First-principles data

formula & space group & case & theory & result \\
\hline
SrSc2FeO6 & R-3 & - & r2SCAN+SOC & largest atomic spin magnetic moment 1.861 μ_B; magnitude of the largest atomic orbital magnetic moment 0.004 μ_B \\
B1 Fe1 Y1 & P4/nmm & at 4 GPa & DFT (PBEsol) & volumetric change -5.216 % \\
Ge2 Ir2 Y1 & P4/nmm & - & DFT (PBEsol) & single-crystal elastic constant C33 261.8 GPa; single-crystal elastic constant C44 53.62 GPa; Voigt-Reuss-Hill Poisson ratio ν$_{VRH}$ 0.364; longitudinal acoustic velocity (polycrystalline average) 4.588 km/s; transverse acoustic velocity v$_T$ in polycrystalline form 2.119 km/s; elastic Debye temperature θ$_D$ 273.8 K \\
Co2 Ni1 Ru1 & Cm & +4.5% biaxial strain in the (010) plane & OFR2 & DOS within ~0.2 eV of E$_F$ 1.279 states/eV per atom; average Fermi velocity 2.587 10⁵ m/s; electron spin polarization in an energy window around E$_F$ -35.30 %; largest atomic spin magnetic moment 1.773 μ_B \\
As1 Ca1 Cu4 Sb1 & Cmmm & at 6 GPa & DFT (PBEsol) & V/N 15.5 Å³ per atom \\
Cs2MoOCl5 & I4mm & - & MACE-MPA-0 (machine-learned potential) & single-crystal elastic constant C44 3.36 GPa; Voigt-Reuss-Hill Poisson ratio ν$_{VRH}$ 0.333; longitudinal acoustic velocity (polycrystalline average) 1.904 km/s; transverse acoustic velocity v$_T$ in polycrystalline form 0.954 km/s; elastic Debye temperature θ$_D$ 101.0 K \\
Co1 Pt4 & R$\bar{3}$m & spins 120° spiral & SOGGA & largest atomic spin magnetic moment 1.711 μ_B; energy relative to the state initialized with parallel spins 251.2 meV per Co atom \\
Hf3 V5 Zn2 & Amm2 & - & DFT (PBEsol) & DOS within ~0.2 eV of E$_F$ 1.222 states/eV per atom; electron spin polarization in an energy window around E$_F$ -4.39 %; largest atomic spin magnetic moment 0.868 μ_B \\